r²SCAN+rVV10 run on InF3 (01-12), ligand transfer F* + AlCl3 → Cl* + AlFCl2, which hands Cl to a top In atom (originally bonded to 6 F), surface unit cell of 1.17 nm² finished: ZPE correction to the activation energy from the adsorbed state = -0.01 eV, ZPVE correction to the saddle-point energy relative to isolated reactants = 0.01 eV, zero-point energy correction to the pre-reaction adsorption energy = 0.01 eV, zero-point contribution to the reaction energy with reactants and products both at infinite separation = 0.01 eV
r²SCAN+rVV10 run on H-terminated Ge(111) (one H per surface Ge atom), etch step (*Ge)GeCl3 + HF(g) + H2O(g) → *GeH + GeCl3F(g) + H2O(g) (HF breaking the last Ge-Ge back bond, with H2O as the proton's relay), 1.25 nm² supercell finished: zero-point energy correction to the barrier relative to the adsorbed reactant = -0.14 eV, ΔE_ZPE of the transition state vs. separated reactants = 0.01 eV, zero-point vibrational energy (ZPVE) correction to the coadsorption energy of the two unreacted molecules = 0.16 eV, ZPE contribution to the overall reaction energy (reactants and products both separated) = 0.00 eV
r²SCAN+rVV10 run on clean (111) surface of Pt, reaction AlMe2* → AlMe* + Me* (further dissociation; following AlMe3 → AlMe2* + Me*; the grafted Al is bonded to three Pt of the surface), surface cell area 1.07 nm² (remark: a ligand had already left the adsorbed group, unlike in the equation; its electronic state is in doubt; the starting fragment isn't quite the equation's; the starting surface has a lower form) finished: ZPE(TS) − ZPE(initial state of the path) = -0.02 eV
r²SCAN+rVV10 run on Si0.5Ge0.5(100)-(2×1), with one H on each dimer atom, etch step (*Ge)2(*SiH)Ge• + CF4(g) → (*Ge)2(*SiH)GeF + CF3(g) (the dangling bond taking F from CF4), 1.22 nm² cell (remark: one random arrangement of the alloy) finished: zero-point energy correction to the barrier relative to the adsorbed reactant = -0.08 eV, ΔE_ZPE of the transition state vs. separated reactants = -0.07 eV, ZPE correction to E_ads (before reaction) = 0.01 eV, ZPE contribution to the overall reaction energy (reactants and products both separated) = -0.07 eV